Simulation summary

## diamond cubic Si, Sn-Se pair (Sn_Si–Se_Si), charge +2, atom: Se with 3 Si at 2.48 Å and 1 Sn at 2.74 Å, part of the defect
HSE06 ΔSCF on r2SCAN geometries results
remark: such values missed their lab check, which had only other elements; one k-point can split like atoms by about 0.3 eV; less sure, as charge may have moved towards the hole
core-level Se 3d binding-energy shift (relative to Se on Si's site at charge 0): 1.25 eV

## amorphous HfO2 film on a monolayer of WSe2, Se atom (bonded to 3 W at 2.50 to 2.55 Å; 3.1 Å from the defect's centre; 1.7 Å into the monolayer WSe2 from the interface) at a Se vacancy (charge -1; spin moment 1 μB; 1.6 Å into the monolayer WSe2 from the interface) in a stack
r2SCAN ΔSCF on HSE06+D3(BJ) geometries results
remark: atoms' shifts narrowly missed their lab check; one small model of the interface; the mean of any spin-split line
core-level Se 3d binding-energy shift (relative to the mean line inside the monolayer WSe2 without the defect): -0.33 eV

## 2H-WSe2 (space group P63/mmc), O on Se's site next to a vacancy of W, 2H polytype, at the measured lattice, charge -2, atom: Se with 2 W at 2.47 to 2.52 Å, 2.5 Å from the defect
HSE06 ΔSCF on r2SCAN geometries results
remark: such values missed their lab check, which had only other elements; the ground state's spin is unsure
core-level Se 3d binding-energy shift (relative to the perfect crystal): -1.88 eV

## diamond-cubic Ge (space group Fd-3m), Se on Ge's site, at the measured lattice, charge +2, atom: Se with 4 Ge at 2.59 to 2.60 Å, part of the defect
r2SCAN ΔSCF results
remark: such values missed their lab check, which had only other elements; one k-point can split like atoms by about 0.3 eV; less sure, as charge may have moved towards the hole
core-level Se 3d binding-energy shift (relative to Se on Ge's site at charge 0): 0.96 eV
final-state (screening) part of the Se 3d shift (relative to Se on Ge's site at charge 0): 0.10 eV